Calculations on a C atom (in a molecule with no bond to the surface; bonded to 2 C and 2 Co) of intact adsorbed dicobalt hexacarbonyl tert-butylacetylene on amorphous SiO₂ bearing 4.1 OH groups per square nanometer (surface coverage 0.69 nm⁻²) with r2SCAN on r2SCAN+rVV10 geometries (remark: one small patch, and a learned potential made the glass; the surface is metastable, as it has a lower form) yield an atoms-in-molecules (AIM) charge on C in the ground state of -0.29 e, a net Bader charge of the core-ionized carbon atom, core-hole charge included of -1.16 e and a gain in QTAIM electron population of the adsorbate due to the core hole (exaggerates the charge transfer) of 0.05.

With r2SCAN on r2SCAN+rVV10 geometries, we obtain for a C atom (bonded to 2 F, and to 2 Ru of the surface) of intact adsorbed CF2 on adsorbate-free Ru(0001) (surface coverage 0.99 nm⁻²) an atoms-in-molecules (AIM) charge on C in the ground state of 0.80 e, a net Bader charge of the core-ionized carbon atom, core-hole charge included of 0.18 e and a gain in QTAIM electron population of the adsorbate due to the core hole (exaggerates the charge transfer) of 1.06.

With r2SCAN on r2SCAN+rVV10 geometries, we obtain for a C atom (in C2H6N; bonded to 3 H and N; one of 2 alike) of the adsorbed product of the step Hf(NMe2)4 → Hf(NMe2)3* + NMe2* on clean monoclinic HfO₂(1̄11) surface (surface coverage 0.76 nm⁻²) (remark: the product may have lower forms) an atoms-in-molecules (AIM) charge on C in the ground state of 0.45 e, a net Bader charge of the core-ionized carbon atom, core-hole charge included of -0.75 e, a gain in QTAIM electron population of the adsorbate due to the core hole (exaggerates the charge transfer) of 0.20 and a peak-to-peak variation of the initial-state carbon 1s shift among like atoms of 0.31 eV.

With r2SCAN on r2SCAN+rVV10 geometries, we obtain for a C atom (in C4H10AlO; bonded to H, O and 2 C) of reacted AlMe2(OiPr) (split into C4H10AlO (on Mo and O) and CH3 (on Mo)) on (110) surface of molybdenum with a 2×1 superstructure of oxygen in threefold hollows at half-monolayer coverage (surface coverage 0.89 nm⁻²) (remark: other products may be lower) an atoms-in-molecules (AIM) charge on C in the ground state of 0.48 e, a net Bader charge of the core-ionized carbon atom, core-hole charge included of -0.57 e and a gain in QTAIM electron population of the adsorbate due to the core hole (exaggerates the charge transfer) of 0.37.

Calculations on a C atom (bonded to H and 2 C, and to Ru of the surface; one of 2 alike) of intact adsorbed thiophene on clean RuAl(110) (surface coverage 1.00 nm⁻²) with r2SCAN on r2SCAN+rVV10 geometries (remark: at best metastable, as a reacted form is lower) yield an atoms-in-molecules (AIM) charge on C in the ground state of -0.07 e, a net Bader charge of the core-ionized carbon atom, core-hole charge included of -1.18 e, a gain in QTAIM electron population of the adsorbate due to the core hole (exaggerates the charge transfer) of 0.89 and a peak-to-peak variation of the initial-state carbon 1s shift among like atoms of 0.13 eV.